Computed values

r2SCAN predicts that the point defect Pt_Si^{0} (site 1 of 3) in Ca2Pd3PtSi4 in No. 115 (40-atom cell) has a density of states within about 0.4 eV of the Fermi level of 0.444 states/eV per atom.

BEEF-vdW gives the point defect Lu_La in LaN4Ta2 in No. 63 (1 in 6) a density of states within about 0.4 eV of the Fermi level of 0.175 states/eV per atom.

PBEsol gives a neutral C vacancy (next to 3 Ta and 3 Y) in Y2Ta2C3 in P-1 (35-atom cell) a density of states within about 0.4 eV of the Fermi level of 0.483 states/eV per atom.

LDA predicts that AlHf4Ni in No. 124 has a density of states within about 0.4 eV of the Fermi level of 1.236 states/eV per atom.